r²SCAN predicts that Ca₃YTi₄O₁₂ (010) (space group Pm, monoclinic) (Ca₂O₂ termination above 2 O) has a WF of 1.09 eV.
r²SCAN gives ThP₂ (101) (space group Pnma, orthorhombic) (ThP termination above P) a WF of 3.86 eV.
r²SCAN gives Pd₈Ge (100) (space group I4/mmm, tetragonal) (half a layer of Pd₂Ge termination above 3 Pd) a directionally averaged tensile surface stress of 2.2 N/m.
r2SCAN with HSE06 band edges gives a V_{Ca} center in Ca₃In₂Si₃O₁₂ (space group Ia3̄d, cubic) (growth conditions most conducive to defect formation) (remark: further charges may be stable) a defect formation enthalpy with the Fermi energy at midgap of 1.83 eV.